First-principles data

Formula & System & Theory & Remark & Result \\
\hline
gaseous HfClBr & name: bromochlorohafnium & PBE0-D3(BJ)//ωB97X-D3(BJ) & - & singlet–triplet electronic energy gap (E_T − E_S) 0.27 eV \\
gaseous Ru(acac)(CO)⁺ & singlet, cation of: (acetylacetonato)(carbonyl)ruthenium & ωB97M-V//ωB97X-D3(BJ) & - & singlet–triplet electronic energy gap (E_T − E_S) 0.15 eV \\
gaseous RuHCl3 & name: trichlorohydridoruthenium & ωB97M-V//ωB97X-D3(BJ) & a ground state's spin is unsure & singlet–triplet electronic energy gap (E_T − E_S) 0.08 eV \\
gaseous Hf(MeCp)(NMe2)2⁻ & singlet, anion of: bis(dimethylamido)(methylcyclopentadienyl)hafnium & B2GP-PLYP-D3(BJ)//ωB97X-D3(BJ) & more diffuse functions might bind the anion more & singlet–triplet electronic energy gap (E_T − E_S) 0.52 eV \\
gaseous WH2Cl3⁺ & singlet, cation of: trichlorodihydridotungsten & PBE0-D3(BJ)//ωB97X-D3(BJ) & - & singlet–triplet electronic energy gap (E_T − E_S) 0.40 eV \\
gaseous FeCp(CO)2⁻ & singlet, anion of: dicarbonyl(cyclopentadienyl)iron & ωB97M-V//ωB97X-D3(BJ) & the triplet is spin-contaminated, so the true gap may differ much & singlet–triplet electronic energy gap (E_T − E_S) 0.64 eV \\
gaseous Ta(NtBu)(NEtMe) & name: (tert-butylimido)(ethylmethylamido)tantalum & ωB97M-V//ωB97X-D3(BJ) & - & singlet–triplet electronic energy gap (E_T − E_S) 0.50 eV \\
gaseous Rh(NH2)2⁺ & singlet, cation of: diamidorhodium & PBE0-D3(BJ)//ωB97X-D3(BJ) & a ground state's spin is unsure & singlet–triplet electronic energy gap (E_T − E_S) 0.03 eV; E_el(S = 2) − E_el(S = 0) 0.36 eV \\
gaseous HfI⁺ & singlet, cation of: hafnium monoiodide & r2SCAN-D4//ωB97X-D3(BJ) & - & singlet–triplet electronic energy gap (E_T − E_S) 0.06 eV \\
gaseous Co(SiCl3)(CO)3 & name: tricarbonyl(trichlorosilyl)cobalt & r2SCAN-D4//ωB97X-D3(BJ) & - & singlet–triplet electronic energy gap (E_T − E_S) 0.76 eV \\
gaseous NbF4⁻ & singlet, anion of: niobium tetrafluoride & r2SCAN-D4//ωB97X-D3(BJ) & - & singlet–triplet electronic energy gap (E_T − E_S) 0.21 eV \\
gaseous TiF(OH)2⁻ & singlet, anion of: fluorodihydroxotitanium & PBE0-D3(BJ)//ωB97X-D3(BJ) & - & singlet–triplet electronic energy gap (E_T − E_S) 0.03 eV \\